Sc dopant on the Hf site at the 180° (100) domain wall in orthorhombic Pca2_1 HfO2, defect at (0, 0, 0) of the nonpolar prototype cell, charge state -1, one per 51 Å² of a wall that preserves the tetragonal pattern and polar-layer registry by r2SCAN+rVV10 -> shortest Sc bond length at the most stable site at the domain wall 2.04 Å, Bader atomic charge of Sc in the minimum-energy configuration at the domain wall 2.13 e, distance from Sc to its nearest bonded neighbour in the preferred domain 2.04 Å, Bader charge on Sc in the energetically favored domain 2.14 e